DFT results

Compound; System; Functional; Remark; Zn 2p3/2 binding energy (referenced to the vacuum level of the adsorbate-free surface, calibrated to one measured line) [eV]
bare amorphous InGaZnO4; "surface Zn atom (bonded to 3 O, and to As of the adsorbate; 1.6 Å below the adsorbate-free surface's top heavy atom) beside intact adsorbed AsH3, coverage 0.86 per nm²"; r2SCAN ΔSCF on r2SCAN+rVV10 geometries; "its lab check passed, but had no case like this; one small patch, and a learned potential made the glass; its calibration, in a metal, may not carry over"; 1027.69
hydroxylated wurtzite ZnO(0001), with 5.6 bridging OH per nm²; "Zn atom (in HOZn; bonded to O, and to 2 O of the surface) of the adsorbed product of the step O-ZnEt* + H2O → O-Zn(OH)* + C2H6 (earlier: ZnEt2 binds at O-H and loses Et as C2H6), coverage 0.92 per nm²"; PBEsol ΔSCF on r2SCAN+rVV10 geometries; "its lab check passed, but had no case like this; the slab has an unscreened polarization field; the slab's own field lowers the top's lines by roughly 0.2 eV against the substrate's; its calibration, in a metal, may not carry over; the product may have lower forms"; 1024.98